First-principles data

Compound & System & Method & Remark & Result \\
\hline
H$_{2}$ adsorbed on the Mo(110) surface & - & r²SCAN+rVV10//rev-vdW-DF2 & the same calculation in rev-vdW-DF2 missed its lab check & adsorption energy ΔE$_{ads}$ (exothermic negative) -0.49 eV \\
H$_{2}$S on fluorinated cubic bixbyite In$_{2}$O$_{3}$(111) with F_br at 3.4 nm⁻² & non-dissociative adsorption, θ = 0.56 nm⁻² & RPBE-D3//r²SCAN+rVV10 & not checked against measurements; at best metastable, as a reacted form is lower in r2SCAN+rVV10 & adsorbate binding energy E$_{b}$ (more negative = stronger binding) -0.69 eV \\
atomic N adsorbed on fluorinated monoclinic ZrO2(-111), with 18.0 F per nm² & surface coverage 0.75 /nm² & ωB97M-V//r²SCAN+rVV10 & not checked against measurements; distant slab atoms move, so it may depend on the cell's size; the surface is metastable, as it has a lower form; a bond of the surface opens & adsorbate binding energy E$_{b}$ (more negative = stronger binding) -0.53 eV; adsorption energy referenced to half a gas-phase N$_{2}$ molecule 4.47 eV \\
Hf(OEt)4 adsorbed on 4H-SiC(0001), with one OH on each top Si atom & coverage 0.56 per nm², intact & r²SCAN+rVV10 in VASP & not checked against measurements; an idealized termination; counts from the monomer, though the vapour can be largely dimers; at best metastable, as a reacted form is lower in r2SCAN+rVV10 & adsorbate binding energy E$_{b}$ (more negative = stronger binding) -1.46 eV \\